Computed values

Zn4P6N12Se [I-43m] was studied in r2SCAN, where its mean Bader charge (Zn) equals 1.16 e, its mean Bader charge (P) equals 3.65 e, its mean Bader charge (N) equals -2.14 e and its mean Bader charge (Se) equals -0.86 e.
Within r2SCAN+rVV10, triclinic C<sub>30</sub>H<sub>28</sub>B<sub>2</sub>N<sub>2</sub>O<sub>4</sub> [P-1, No. 2] is found to have a mean Bader charge (C) of 0.08 e, a mean Bader charge (H) of 0.05 e, a mean Bader charge (B) of 2.29 e, a mean Bader charge (O) of -1.36 e and a mean Bader charge (N) of -1.46 e.
Within r2SCAN, ScFe2Al4 [I4/mmm] is found to have a mean Bader charge (Sc) of 1.34 e, a mean Bader charge (Fe) of -0.87 e and a mean Bader charge (Al) of 0.10 e.
AuSbSe [Pc] was studied in r2SCAN+rVV10, where its mean Bader charge (Au) equals -0.28 e, its mean Bader charge (Sb) equals 0.69 e and its mean Bader charge (Se) equals -0.41 e.
rhombohedral Y<sub>3</sub>Ni<sub>8</sub>Ag [R3m, No. 160] was studied in r2SCAN, where its mean Bader charge (Y) equals 1.56 e, its mean Bader charge (Ni) equals -0.54 e and its mean Bader charge (Ag) equals -0.36 e.
orthorhombic ordered NiSe<sub>0.5</sub>S<sub>0.5</sub> [Cmm2, No. 35] was studied in r2SCAN, where its mean Bader charge (Ni) equals 0.46 e, its mean Bader charge (Se) equals -0.36 e and its mean Bader charge (S) equals -0.56 e.
Within r2SCAN+rVV10, CsCdIBr2 [P21/m] is found to have a mean Bader charge (Cs) of 0.83 e, a mean Bader charge (Cd) of 0.97 e, a mean Bader charge (I) of -0.56 e and a mean Bader charge (Br) of -0.62 e.
Within r2SCAN, tetragonal MgMn<sub>2</sub>Ni<sub>9</sub> [P4/mmm, No. 123] is found to have a mean Bader charge (Mg) of 1.59 e, a mean Bader charge (Mn) of 0.68 e and a mean Bader charge (Ni) of -0.33 e.
Within r2SCAN, YPtGa2Al4 [P4/mmm] is found to have a mean Bader charge (Y) of 1.66 e, a mean Bader charge (Pt) of -4.49 e, a mean Bader charge (Ga) of -2.03 e and a mean Bader charge (Al) of 1.72 e.
Within r2SCAN+rVV10, monoclinic Tl<sub>2</sub>ZrI<sub>8</sub> [C2/m, No. 12] is found to have a mean Bader charge (Tl) of 0.62 e, a mean Bader charge (Zr) of 2.04 e and a mean Bader charge (I) of -0.41 e.
monoclinic Ni<sub>2</sub>PdCu<sub>5</sub> [C2/m, No. 12] was studied in r2SCAN, where its mean Bader charge (Ni) equals 0.01 e, its mean Bader charge (Pd) equals -0.39 e and its mean Bader charge (Cu) equals 0.08 e.
monoclinic La<sub>4</sub>SnAs<sub>2</sub>S [P2/m, No. 10] was studied in r2SCAN+rVV10, where its mean Bader charge (La) equals 1.61 e, its mean Bader charge (Sn) equals -1.60 e, its mean Bader charge (As) equals -1.70 e and its mean Bader charge (S) equals -1.44 e.
Within r2SCAN, tetragonal V<sub>5</sub>Mo<sub>4</sub>Fe [P4/mmm, No. 123] is found to have a mean Bader charge (V) of 0.67 e, a mean Bader charge (Mo) of -0.65 e and a mean Bader charge (Fe) of -0.74 e.
ScMn3Ni8 [P3m1] was studied in r2SCAN, where its mean Bader charge (Sc) equals 1.58 e, its mean Bader charge (Mn) equals 0.67 e and its mean Bader charge (Ni) equals -0.45 e.
Within r2SCAN, rhombohedral K<sub>2</sub>RhOs<sub>3</sub>O<sub>12</sub> [R-3m, No. 166] is found to have a mean Bader charge (K) of 0.92 e, a mean Bader charge (Rh) of 1.60 e, a mean Bader charge (Os) of 2.66 e and a mean Bader charge (O) of -0.95 e.
Within r2SCAN, orthorhombic Cu<sub>6</sub>AlSi [Pmm2, No. 25] is found to have a mean Bader charge (Cu) of -0.28 e, a mean Bader charge (Al) of 1.64 e and a mean Bader charge (Si) of 0.05 e.
orthorhombic Sc<sub>6</sub>Ru<sub>5</sub>Si [Cmmm, No. 65] was studied in r2SCAN, where its mean Bader charge (Sc) equals 1.49 e, its mean Bader charge (Ru) equals -1.52 e and its mean Bader charge (Si) equals -1.32 e.
orthorhombic TlBeScS<sub>3</sub> [Cmcm, No. 63] was studied in r2SCAN, where its mean Bader charge (Tl) equals 0.69 e, its mean Bader charge (Be) equals 1.67 e, its mean Bader charge (Sc) equals 1.87 e and its mean Bader charge (S) equals -1.41 e.
Within r2SCAN+U, rhombohedral Zn2CoWO6 [R3, #146] is found to have a mean Bader charge (Zn) of 1.37 e, a mean Bader charge (Co) of 1.46 e, a mean Bader charge (W) of 3.20 e and a mean Bader charge (O) of -1.23 e.
orthorhombic ZrCoAu [Cmcm, No. 63] was studied in r2SCAN, where its mean Bader charge (Zr) equals 1.67 e, its mean Bader charge (Co) equals -0.81 e and its mean Bader charge (Au) equals -0.85 e.
tetragonal Fe<sub>2</sub>Sb [I4/mmm, No. 139] was studied in r2SCAN, where its mean Bader charge (Fe) equals 0.19 e and its mean Bader charge (Sb) equals -0.38 e.
orthorhombic HfMoN<sub>2</sub> [Pnma, No. 62] was studied in r2SCAN, where its mean Bader charge (Hf) equals 2.24 e, its mean Bader charge (Mo) equals 1.14 e and its mean Bader charge (N) equals -1.69 e.
Within r2SCAN, CuNi3Sn2S8 [Imm2] is found to have a mean Bader charge (Cu) of 0.61 e, a mean Bader charge (Ni) of 0.80 e, a mean Bader charge (Sn) of 1.67 e and a mean Bader charge (S) of -0.80 e.
Within r2SCAN+rVV10, triclinic C<sub>10</sub>H<sub>13</sub>BiCl<sub>2</sub>O<sub>2</sub> [P-1, No. 2] is found to have a mean Bader charge (H) of 0.06 e, a mean Bader charge (C) of 0.13 e, a mean Bader charge (Bi) of 1.65 e, a mean Bader charge (O) of -1.13 e and a mean Bader charge (Cl) of -0.68 e.
tetragonal Li<sub>2</sub>CaZrF<sub>8</sub> [I-4, No. 82] was studied in r2SCAN, where its mean Bader charge (Li) equals 0.92 e, its mean Bader charge (Ca) equals 1.70 e, its mean Bader charge (Zr) equals 2.90 e and its mean Bader charge (F) equals -0.80 e.
Within r2SCAN, orthorhombic VWIrPt [Pmmm, No. 47] is found to have a mean Bader charge (V) of 1.18 e, a mean Bader charge (W) of 0.80 e, a mean Bader charge (Ir) of -0.92 e and a mean Bader charge (Pt) of -1.05 e.
Within r2SCAN, hexagonal CsZnF<sub>3</sub> (cesium zinc trifluoride) [P6<sub>3</sub>/mmc, No. 194] is found to have a mean Bader charge (Cs) of 0.93 e, a mean Bader charge (Zn) of 1.46 e and a mean Bader charge (F) of -0.80 e.
Within r2SCAN, tetragonal UOs<sub>2</sub>Si<sub>2</sub> [I4/mmm, No. 139] is found to have a mean Bader charge (U) of 1.69 e, a mean Bader charge (Os) of -1.47 e and a mean Bader charge (Si) of 0.63 e.
orthorhombic LaPdAl [Pnma, No. 62] was studied in r2SCAN, where its mean Bader charge (La) equals 1.34 e, its mean Bader charge (Pd) equals -2.01 e and its mean Bader charge (Al) equals 0.68 e.
Within r2SCAN, TiPt6In [P4/mmm] is found to have a mean Bader charge (Ti) of 1.71 e, a mean Bader charge (Pt) of -0.47 e and a mean Bader charge (In) of 1.10 e.
tetragonal Ti<sub>2</sub>Pd<sub>9</sub>Cu [P4/mmm, No. 123] was studied in r2SCAN, where its mean Bader charge (Ti) equals 1.60 e, its mean Bader charge (Pd) equals -0.38 e and its mean Bader charge (Cu) equals 0.25 e.
tetragonal YCu<sub>9</sub>Si<sub>2</sub> [I4<sub>1</sub>/amd, No. 141] was studied in r2SCAN, where its mean Bader charge (Y) equals 1.80 e, its mean Bader charge (Cu) equals -0.20 e and its mean Bader charge (Si) equals -0.01 e.